We ran a mean-field microkinetic model on RPBE//rev-vdW-DF2 (worse than guessing on published processes) on thermal ALD of RuAl on Al-terminated RuAl(100) from Ru(C6H6)(chd), then AlH(CH3)2 (doses: 10 Pa for 2 s then 100 Pa for 10 s, with 5 s purges, chd: 1,3-cyclohexadiene) (remark: this model missed its lab check; growth from the precursor alone may be false; the model has no sink for the precursor's carbon, so any that stays limits growth; no growth of RuAl, with solid Al4C3 favoured; that may be false, as this functional puts deposition too far uphill; not yet steady) and found that its net number of Al atoms deposited per unit area per cycle at 200 °C is 0.22 atoms/nm² and its net number of Ru atoms deposited per unit area per cycle at 200 °C is 0.00 atoms/nm².

We ran a mean-field microkinetic model on rev-vdW-DF2 (worse than guessing on published processes) on thermal ALD of Al3Ti on its own Al-terminated (110) face with Ti(CH3CH(CH3)O)4 in the first half-cycle and Al(CH3)3 in the second (doses: 10 Pa for 2 s then 100 Pa for 10 s, with 5 s purges) (remark: this model missed its lab check; the model has no sink for the precursor's carbon, so any that stays limits growth; saturation is unsure, as dense layers rebuild the surface; no growth of Al3Ti, with solid C favoured; that may be false, as this functional puts deposition too far uphill; the co-reactant alone keeps depositing its own metal; not yet steady) and found that its net number of Al atoms deposited per unit area per cycle at 300 °C is 0.075 atoms/nm² and its net number of Ti atoms deposited per unit area per cycle at 300 °C is 0.00 atoms/nm².

When thermal ALD of TiAl on Al-terminated γ-TiAl(110) from Ti(C6H6)2, then Al(CH3CH(CH2)CH3)3 (doses: 10 Pa for 2 s then 100 Pa for 10 s, with 5 s purges) is calculated with a mean-field microkinetic model on optB88-vdW//rev-vdW-DF2 (worse than guessing on published processes) (remark: this model missed its lab check; the model has no sink for the precursor's carbon, so any that stays limits growth; saturation is unsure, as dense layers rebuild the surface; no growth of TiAl, with solid TiC favoured; that may be false, as this functional puts deposition too far uphill; not yet steady), the net number of Al atoms deposited per unit area per cycle at 300 °C is 0.013 atoms/nm² and the net number of Ti atoms deposited per unit area per cycle at 300 °C is 0.00 atoms/nm².

We ran a mean-field microkinetic model on rev-vdW-DF2 (worse than guessing on published processes) on thermal ALD of Al3Sc on Al/Sc-terminated Al3Sc(111) from Sc(N(CH3)2)3, then AlH3(N(CH3)3) (doses: 10 Pa for 2 s then 100 Pa for 10 s, with 5 s purges) (remark: this model missed its lab check; growth from the precursor alone may be false; the model has no sink for the precursor's carbon, so any that stays limits growth; saturation is unsure, as dense layers rebuild the surface; the cycles deposit an excess of the co-reactant's metal, off the film's composition, with solid AlN favoured; the co-reactant alone keeps depositing its own metal) and found that its net number of Al atoms deposited per unit area per cycle at 400 °C is 250000 atoms/nm² and its net number of Sc atoms deposited per unit area per cycle at 400 °C is 1.8 atoms/nm².

We ran a mean-field microkinetic model on RPBE//rev-vdW-DF2 (worse than guessing on published processes) on thermal ALD of NiAl on Al/Ni-terminated NiAl(110) from Ni(iPr-dad)2, then Al(CH3CH(CH2)CH3)3 (doses: 10 Pa for 2 s then 100 Pa for 10 s, with 5 s purges, iPr-dad: 1,4-diisopropyl-1,4-diazabutadiene) (remark: this model missed its lab check; the model has no sink for the precursor's carbon, so any that stays limits growth; no growth of NiAl; that may be false, as this functional puts deposition too far uphill) and found that its net number of Al atoms deposited per unit area per cycle at 100 °C is 0.00 atoms/nm², its net number of Ni atoms deposited per unit area per cycle at 100 °C is 0.00 atoms/nm², its net number of Al atoms deposited per unit area per cycle at 200 °C is 0.00 atoms/nm², its net number of Ni atoms deposited per unit area per cycle at 200 °C is 0.00 atoms/nm², its net number of Al atoms deposited per unit area per cycle at 300 °C is 0.00 atoms/nm² and its net number of Ni atoms deposited per unit area per cycle at 300 °C is 0.00 atoms/nm².